Within WC, CoMn₂Ni (space group No. 123) is found to have a D(E) averaged from about 0.2 eV below to about 0.2 eV above E_F of 0.817 states/eV per atom, a DOS spin polarization near E_F of 43.26 % and a max. atomic spin moment m_s of 3.157 μB.

Within DFT-PBEsol, Al₂TaTi (space group No. 47) is found to have a D(E) averaged from about 0.2 eV below to about 0.2 eV above E_F of 0.632 states/eV per atom and an avg. Fermi velocity v_F of 4.119 10⁵ m/s.

Within vdW-DF-cx, Nb₂O₆PbSr (space group No. 123) is found to have a D(E) averaged from about 0.2 eV below to about 0.2 eV above E_F of 0.315 states/eV per atom.

Within DFT-PBE, Cr₂P₄PdRu (space group No. 164) (biaxial ε_∥ = +2.4%, (0001) plane) is found to have a D(E) averaged from about 0.2 eV below to about 0.2 eV above E_F of 0.564 states/eV per atom, an energy difference ΔE with respect to the unstrained lattice of 9.820 meV/atom and an avg. in-plane stress (+ = tension) of 5.203 GPa.